| formula | space group | case | functional | result |
|---|---|---|---|---|
| wurtzite ZnO | P63mc | Cu on Zn's site next to interstitial Li, charge +1, spin 1/2, about C1 symmetry, nucleus: Zn with 4 O at 1.90 to 2.03 Å and 1 Li at 2.42 Å, 3.49 Å from the atom with the most spin | DFT-HSE06 | quadrupole coupling eQVzz/h of ⁶⁷Zn -18.4 MHz; field-gradient asymmetry η 0.53; net spin on the atom (in its Voronoi cell) 0.000 electrons; net s spin on the atom (in its PAW sphere) -0.001 electrons; net p spin on the atom (in its PAW sphere) -0.001 electrons; net d spin on the atom (in its PAW sphere) 0.001 electrons |
| wurtzite GaN | P63mc | Fe on Ga's site next to Zn on Ga's site, charge 0, spin 2, about C1 symmetry, nucleus: Zn with 4 N at 1.99 to 2.13 Å, part of the defect, 3.19 Å from the atom with the most spin | DFT-HSE06 | quadrupole coupling eQVzz/h of ⁶⁷Zn 27.0 MHz; field-gradient asymmetry η 0.37; net spin on the atom (in its Voronoi cell) -0.011 electrons; net s spin on the atom (in its PAW sphere) 0.007 electrons; net p spin on the atom (in its PAW sphere) -0.003 electrons; net d spin on the atom (in its PAW sphere) -0.017 electrons |
| indium gallium zinc oxide (InGaZnO4) | No. 10 | vanadium substituting for Ga, Ga and Zn ordered in rows, charge 0, spin 1, about Cs symmetry, nucleus: Zn with 4 O at 1.98 to 2.00 Å, 3.18 Å from the atom with the most spin, mean of 2 alike | DFT-HSE06 | quadrupole coupling eQVzz/h of ⁶⁷Zn -5.47 MHz; field-gradient asymmetry η 0.26; net spin on the atom (in its Voronoi cell) 0.003 electrons; net s spin on the atom (in its PAW sphere) 0.002 electrons |